Computed values

PF3 adsorbed on Ni-terminated δ-Ni2Si(100) (axes b < a < c) precovered with 1.9 PF3 per nm², 1.05 nm² cell by rev-vdW-DF2 (remark: this method missed its lab check on clean surfaces) => binding energy to the surface (negative if bound) -1.62 eV, change in adsorption energy relative to the clean surface (positive = weaker binding) 0.01 eV
OH adsorbed on bare IrO2(110), coverage 0.83 per nm², intact by rev-vdW-DF2 (remark: the same calculation in r2SCAN+rVV10 missed its lab check; the thin slab distorts) => ΔE_ads (negative means binding) -3.57 eV
one more Cl atom on NiAl(110) with Al/Ni termination and 7.5 Cl per nm² already adsorbed, 0.94 nm² cell by RPBE//rev-vdW-DF2 (remark: the same calculation in rev-vdW-DF2 missed its lab check on clean surfaces) => binding energy to the surface (negative if bound) -2.95 eV, change in adsorption energy relative to the clean surface (positive = weaker binding) -0.17 eV
CH₃CH₂OH on F-precovered Rh(111) (9.9 F/nm²), 1.01 nm² cell by optB88-vdW//rev-vdW-DF2 (remark: the same calculation in rev-vdW-DF2 missed its lab check on clean surfaces) => binding energy to the surface (negative if bound) -1.77 eV, change in adsorption energy relative to the clean surface (positive = weaker binding) -0.96 eV
SiH₃CH₃* on iPr-DAD-precovered Si-terminated CoSi₂(111) (0.7 iPr-DAD per nm²), 1.49 nm² cell, iPr-dad: 1,4-diisopropyl-1,4-diazabutadiene by rev-vdW-DF2 (remark: this method missed its lab check on clean surfaces) => binding energy to the surface (negative if bound) -0.37 eV
WF₆ adsorbed on Ge(111)-(1×1)-Cl with monolayer Cl termination of the top Ge atoms, coverage 0.80 per nm², intact by ωB97M-V//r2SCAN+rVV10 (remark: not checked against measurements) => ΔE_ads (negative means binding) -0.20 eV
C₂H₄ adsorbed on the bare (0001) facet of Ti, coverage 0.84 per nm², intact by rev-vdW-DF2 (remark: the same calculation in r2SCAN+rVV10 missed its lab check; the program warned about an electronic state; at best metastable, as a reacted form is lower in r2SCAN+rVV10) => ΔE_ads (negative means binding) -2.29 eV
CF₂ on the As-dimer-terminated GaAs(100)-(2×2) surface with one H on each dimer, coverage 0.78 per nm², intact by RPBE-D3//r2SCAN+rVV10 (remark: not checked against measurements; at best metastable, as a reacted form is lower in r2SCAN+rVV10; a bond of the surface opens) => ΔE_ads (negative means binding) -1.00 eV
BCl₃ adsorbed on GaN(10-10) with one NH₂ on each top Ga and one H on each top N, coverage 1.01 per nm², intact by ωB97M-V//r2SCAN+rVV10 (remark: not checked against measurements) => ΔE_ads (negative means binding) -2.06 eV
CH₃_ad on the CoSi(100) facet terminated by both Co and Si and already bearing CH₂CHCH₂ at a surface density of 3.4 nm⁻², 1.17 nm² cell by optB88-vdW//rev-vdW-DF2 (remark: the same calculation in rev-vdW-DF2 missed its lab check on clean surfaces) => binding energy to the surface (negative if bound) -1.82 eV, change in adsorption energy relative to the clean surface (positive = weaker binding) 0.42 eV
CO on PtSi(011) (axes b < a < c), Si termination, precovered with 5.1 Cl per nm², 1.58 nm² cell by RPBE//rev-vdW-DF2 (remark: the same calculation in rev-vdW-DF2 missed its lab check on clean surfaces) => binding energy to the surface (negative if bound) 0.09 eV, change in adsorption energy relative to the clean surface (positive = weaker binding) 0.43 eV
I adatom on I-precovered (6.5 per nm²), Si-terminated tetragonal MoSi₂(112), 1.24 nm² cell by RPBE//rev-vdW-DF2 (remark: the same calculation in rev-vdW-DF2 missed its lab check on clean surfaces; the surface itself rearranges; the layer rearranges into a higher form than its reference, and a lower one may exist; the layer has a lower arrangement that the search missed) => binding energy to the surface (negative if bound) -0.84 eV, change in adsorption energy relative to the clean surface (positive = weaker binding) 1.49 eV
SiF2 adsorbed on bare monoclinic ZrO2(-111), coverage 0.75 per nm², intact by r2SCAN+rVV10 (remark: not checked against measurements; electrons probably enter the slab's conduction band, so it's sensitive to the cell and method; a bond of the surface opens) => ΔE_ads (negative means binding) -1.60 eV
AlH3(N(CH3)3) adsorbed on Ru(0001) precovered with 2.5 acac per nm², 1.59 nm² cell, acac: acetylacetonate by r2SCAN+rVV10//rev-vdW-DF2 (remark: the same calculation in rev-vdW-DF2 missed its lab check on clean surfaces) => binding energy to the surface (negative if bound) -3.68 eV
TiBr₄ on Al-terminated Al₃Ti(110) with 5.7 preadsorbed C₂H₅ per nm², 1.4 nm² cell by r2SCAN+rVV10//rev-vdW-DF2 (remark: the same calculation in rev-vdW-DF2 missed its lab check on clean surfaces) => binding energy to the surface (negative if bound) -0.42 eV
CO₂ adsorption on Si(100)-2×1 with a single F on each atom of every dimer, coverage 0.85 per nm², intact by r2SCAN+rVV10 in VASP (remark: not checked against measurements; at best metastable, as a reacted form is lower in r2SCAN+rVV10) => ΔE_ads (negative means binding) -0.39 eV
HfF₄ adsorbed on the Si-terminated HfSi(210) surface (b < c < a) by rev-vdW-DF2 (remark: this method missed its lab check) => binding energy to the surface (negative if bound) -2.27 eV, formation energy, ΔE_form, using solid Hf, HF gas and H₂ gas as references -8.66 eV
Si(OEt)4 adsorbed on fluorinated anatase TiO2(101), with 5.2 terminal F and 5.2 bridging F per nm², coverage 0.86 per nm², intact by HSE06-D3//r2SCAN+rVV10 (remark: not checked against measurements; the gap nearly closes, so it's sensitive to the cell and method) => ΔE_ads (negative means binding) -0.75 eV
SiH2(NHtBu)2 adsorbed on fluorinated bixbyite Y2O3(111), with 3.1 bridging F per nm², coverage 0.52 per nm², intact by r2SCAN+rVV10 (remark: not checked against measurements) => ΔE_ads (negative means binding) -2.13 eV
InMe3 adsorbed on bare amorphous HfO2, coverage 0.84 per nm², intact by RPBE-D3//r2SCAN+rVV10 (remark: not checked against measurements; one small patch, and a learned potential made the glass; at best metastable, as a reacted form is lower in r2SCAN+rVV10) => ΔE_ads (negative means binding) -1.15 eV
HCOOH on Cl-precovered Ir(111) (7.8 Cl/nm²), 1.03 nm² cell by optB88-vdW//rev-vdW-DF2 (remark: the same calculation in rev-vdW-DF2 missed its lab check on clean surfaces; the search may have missed a lower arrangement of the layer) => binding energy to the surface (negative if bound) -0.36 eV
AlH(CH₃)₂ on Al/Sc-terminated Al₃Sc(111) with 8.6 preadsorbed Br atoms/nm², 1.16 nm² cell by r2SCAN+rVV10//rev-vdW-DF2 (remark: the same calculation in rev-vdW-DF2 missed its lab check on clean surfaces) => binding energy to the surface (negative if bound) -0.93 eV
Cl* on O-precovered, Si-terminated tetragonal WSi₂(112) (12.9 O/nm²), 1.24 nm² cell by RPBE//rev-vdW-DF2 (remark: the same calculation in rev-vdW-DF2 missed its lab check on clean surfaces; the surface itself rearranges; may include a further rebuilding of the surface) => binding energy to the surface (negative if bound) -3.26 eV, change in adsorption energy relative to the clean surface (positive = weaker binding) 0.23 eV
HCOOH on hydroxylated β-Ga₂O₃(010) (5.8 terminal and 5.8 bridging OH per nm²), coverage 0.73 per nm², intact by rev-vdW-DF2//r2SCAN+rVV10 (remark: not checked against measurements; partly dissociated, with a bond stretched by over 18%; at best metastable, as a reacted form is lower in r2SCAN+rVV10) => ΔE_ads (negative means binding) -1.09 eV
cyclo[C(CH2CH3)(SiI3)CHCHCHCH] adsorbed on Ni/Si-terminated NiSi(010) (axes b < a < c) by r2SCAN+rVV10//rev-vdW-DF2 (remark: the same calculation in rev-vdW-DF2 missed its lab check) => binding energy to the surface (negative if bound) -2.53 eV, ΔE_form (ref. CH₄(g), SiH₄(g), HI(g), H₂(g)) 3.34 eV
CF₂ on chlorine-treated α-Al₂O₃(0001) with 5.1/nm² terminal Cl and 5.1/nm² bridging OH, coverage 0.73 per nm², intact by HSE06-D3//r2SCAN+rVV10 (remark: not checked against measurements; at best metastable, as a reacted form is lower in r2SCAN+rVV10; a bond of the surface opens) => ΔE_ads (negative means binding) -0.67 eV
SiHCl₃ adsorbate on hydroxylated rutile SnO₂(110) with surface densities of 4.7 nm⁻² terminal OH and 4.7 nm⁻² bridging OH, coverage 0.78 per nm², intact by HSE06-D3//r2SCAN+rVV10 (remark: not checked against measurements; depends on the slab's thickness) => ΔE_ads (negative means binding) -0.58 eV
Al(acac)(CH₃)₂* on Al-terminated Ni₂Al₃(10-11), acac: acetylacetonate by r2SCAN+rVV10//rev-vdW-DF2 (remark: the same calculation in rev-vdW-DF2 missed its lab check) => binding energy to the surface (negative if bound) -2.95 eV, ΔE_form (ref. Al(s), CH₄(g), H₂O(g), H₂(g)) 2.42 eV
O3 adsorbed on InP(100)-(2×2), ending in P dimers with one H each, coverage 0.72 per nm², intact by HSE06-D3//r2SCAN+rVV10 (remark: not checked against measurements; at best metastable, as a reacted form is lower in r2SCAN+rVV10; a bond of the surface opens) => ΔE_ads (negative means binding) -2.65 eV
CF₄ adsorbed on the bare (111) facet of Pd, coverage 0.95 per nm², intact by rev-vdW-DF2 (remark: the same calculation in r2SCAN+rVV10 missed its lab check) => ΔE_ads (negative means binding) -0.16 eV
adsorbed atomic I on Si-terminated Mo₃Si(110) precovered with 14.8 × 10¹⁴ F atoms/cm², 1.35 nm² cell by r2SCAN+rVV10//rev-vdW-DF2 (remark: the same calculation in rev-vdW-DF2 missed its lab check on clean surfaces; the surface itself rearranges; the layer has a lower arrangement that the search missed; may include a further rebuilding of the surface) => binding energy to the surface (negative if bound) -2.26 eV
Al(C₂H₅)₃ adsorbed on Al-terminated RuAl(100) carrying 2.5 preadsorbed C2H5C5H4 per nm², 1.61 nm² cell by r2SCAN+rVV10//rev-vdW-DF2 (remark: the same calculation in rev-vdW-DF2 missed its lab check on clean surfaces) => binding energy to the surface (negative if bound) -0.88 eV